Compound; Symmetry; System; Theory; Remark; Result
α-Al2O3; R-3c; Hf–H complex (Hf_Al–H_i), μ_tot(q = 0) = 0 μB, μ_tot(q = -1) = 1 μB; DD-r2SCAN; such values missed their lab check; emission linewidth at 0 K for hole capture by the -1 charge state 0.75 eV
diamond cubic Si; Fd-3m; Se on Si's site next to Te on Si's site, net spin 0 μB at charge +2 and 1 μB at charge +1; r2SCAN; such values missed their lab check; "full width at half maximum of the emission band at 0 K for electron capture at charge +2 0.05 eV; emission linewidth at 0 K for hole capture by the +1 charge state 0.06 eV"
tetragonal O3SrTi; -; Ag atom occupying a Ti lattice site (Ag_Ti), μ_tot(q = -2) = 1 μB, μ_tot(q = -3) = 0 μB; HISS; "depends on the cell's size; may include a distortion of the host itself; such values missed their lab check"; emission linewidth at 0 K for hole capture by the -3 charge state 0.50 eV
β-N4Si3; -; C–vacancy complex (C_N–v_N), at N sites with 3 Si neighbors (average 1.74 Å) and 3 Si neighbors (average 1.74 Å), spin moment 0 μB in the -2 charge state and 1 μB in the -3 charge state; DD-r2SCAN; "the pair isn't bound at some charges; such values missed their lab check"; emission linewidth at 0 K for hole capture by the -3 charge state 0.62 eV
4H-CSi; -; C–Mg complex (C_Si–Mg_Si), both on k sites of Si, spin moment 1 μB in charge state -1 and 0 μB in charge state -2; r2SCAN; such values missed their lab check; "full width at half maximum of the emission band at 0 K for electron capture at charge -1 0.43 eV; emission linewidth at 0 K for hole capture by the -2 charge state 0.34 eV"
A-La2O3; -; N atom occupying an O lattice site (N_O), spin magnetic moments of 0 and 1 μB in charge states +7 and +6, respectively, metastable in charge state +6; r2SCAN; "it has rearranged away from the named sites; one charge is never the lowest (negative U); an unsure charge correction; the host also self-traps holes; such values missed their lab check"; emission linewidth at 0 K for hole capture by the +6 charge state 0.40 eV
diamond-cubic Ge; Fd-3m; As on Ge's site next to a vacancy of Ge, net spin 1 μB at charge -2 and 0 μB at charge -3; HISS; such values missed their lab check; full width at half maximum of the emission band at 0 K for electron capture at charge -2 0.10 eV
cubic Sc2O3; Ia-3; vacancy of O, net spin 1 μB at charge +1 and 0 μB at charge 0; r2SCAN; such values missed their lab check; emission linewidth at 0 K for hole capture by the 0 charge state 0.53 eV
HfO4Zr; Pc; N atom occupying an O lattice site (N_O), O site, 2 Hf + 2 Zr neighbours at a mean 2.19 Å, net moment 1 μB at charge +4 and 0 μB at charge +3; DD-r2SCAN; "it has rearranged away from the named sites; one charge is never the lowest (negative U); such values missed their lab check"; full width at half maximum of the emission band at 0 K for electron capture at charge +4 0.59 eV
zinc blende GeSi; -; vacancy–H complex (v_Ge–H_i), atomically ordered alloy, net magnetization 0 μB/cell (q = -1), 1 μB/cell (q = -2); DD-r2SCAN; "the same atoms are lower as another defect; the spin is unsure; such values missed their lab check"; emission linewidth at 0 K for hole capture by the -2 charge state 0.10 eV
monoclinic HfO2; -; N–vacancy complex (N_O–v_O), 3-fold Hf-coordinated O site (mean distance 2.08 Å) and 3-fold Hf-coordinated O site (mean distance 2.08 Å), total magnetic moment 0 μB for q = +3 and 1 μB for q = +2, metastable configuration for q = +2; DD-r2SCAN; "one charge is never the lowest (negative U); the host also self-traps holes; such values missed their lab check"; emission linewidth at 0 K for hole capture by the +2 charge state 0.52 eV
rutile (O2Ti); -; Co atom occupying a Ti lattice site (Co_Ti), μ_tot(q = -1) = 4 μB, μ_tot(q = -2) = 3 μB; DD-r2SCAN; "the spin is unsure; depends on the cell's size; the host also self-traps holes; such values missed their lab check"; emission linewidth at 0 K for hole capture by the -2 charge state 0.50 eV
GaN; -; As–N complex (As_N–N_i), μ_tot(q = 0) = 1 μB, μ_tot(q = -1) = 0 μB; HSE06; "the pair isn't bound at some charges; such values missed their lab check"; emission linewidth at 0 K for hole capture by the -1 charge state 0.37 eV
beta-Ga2O3; C2/m; Bi on Ga's site, on the Ga site with 6 O neighbours at a mean 2.00 Å, net spin 0 μB at charge +2 and 1 μB at charge +1; HISS; such values missed their lab check; full width at half maximum of the emission band at 0 K for electron capture at charge +2 0.65 eV
AlN; -; native N interstitial (N_i), μ_tot(q = +1) = 2 μB, μ_tot(q = 0) = 1 μB; HSE06; such values missed their lab check; "full width at half maximum of the emission band at 0 K for electron capture at charge +1 0.54 eV; emission linewidth at 0 K for hole capture by the 0 charge state 0.63 eV"
bixbyite In2O3; Ia-3; Ag atom occupying an In lattice site (Ag_In), In site with O coordination number 6 and average bond distance 2.19 Å, supercell moment 0 μB for charge 0, 1 μB for charge -1; r2SCAN; "the host also self-traps holes; such values missed their lab check"; emission linewidth at 0 K for hole capture by the -1 charge state 0.42 eV
cubic diamond (C); -; substitutional Ag atom (Ag_C), μ_tot(q = +2) = 1 μB, μ_tot(q = +1) = 2 μB; DD-r2SCAN; "the spin is unsure; such values missed their lab check"; full width at half maximum of the emission band at 0 K for electron capture at charge +2 0.18 eV
AsGa; -; Te–vacancy complex (Te_As–v_As), μ_tot(q = +2) = 0 μB, μ_tot(q = +1) = 1 μB; HISS; "one charge is never the lowest (negative U); such values missed their lab check"; "full width at half maximum of the emission band at 0 K for electron capture at charge +2 0.12 eV; emission linewidth at 0 K for hole capture by the +1 charge state 0.17 eV"
OZn; -; native O interstitial (O_i), μ_tot(q = +1) = 1 μB, μ_tot(q = 0) = 0 μB; HISS; such values missed their lab check; full width at half maximum of the emission band at 0 K for electron capture at charge +1 0.58 eV
alpha-quartz O2Si; P3221; vacancy–H complex (v_Si–H_i), spin moment 1 μB at q = 0, 0 μB at q = -1, metastable structure at q = 0 and -1; DD-r2SCAN; such values missed their lab check; "full width at half maximum of the emission band at 0 K for electron capture at charge 0 0.67 eV; emission linewidth at 0 K for hole capture by the -1 charge state 0.73 eV"
monoclinic O2Zr; -; As atom occupying an O lattice site (As_O), O site with Zr coordination number 3 and average bond distance 2.09 Å, supercell moment 1 μB for charge 0, 0 μB for charge -1; r2SCAN; "it has rearranged away from the named sites; one charge is never the lowest (negative U); the host also self-traps holes; such values missed their lab check"; emission linewidth at 0 K for hole capture by the -1 charge state 0.48 eV
C-type O3Y2; -; Hf atom occupying an Y lattice site (Hf_Y), on Y bonded to 6 O at 2.28 Å on average, magnetization 1 μB per cell at charge 0 and 0 μB per cell at charge -1, not the lowest-energy form at charge -1; r2SCAN; "a lower electronic state was found; one charge would lose its carrier to a band; the host also self-traps holes; such values missed their lab check"; emission linewidth at 0 K for hole capture by the -1 charge state 0.47 eV
zinc-blende CdTe; F-43m; Ru on Cd's site, net spin 4 μB at charge 0 and 3 μB at charge -1; r2SCAN; such values missed their lab check; "full width at half maximum of the emission band at 0 K for electron capture at charge 0 0.10 eV; emission linewidth at 0 K for hole capture by the -1 charge state 0.10 eV"
rutile GeO2; -; Ta atom occupying a Ge lattice site (Ta_Ge), μ_tot(q = +1) = 0 μB, μ_tot(q = 0) = 1 μB; HISS; such values missed their lab check; emission linewidth at 0 K for hole capture by the 0 charge state 0.59 eV